Calculated properties

[r2SCAN meta-GGA] tetragonal CaCoGe3 (I4mm, no. 107): formation energy per atom = -0.35 eV per atom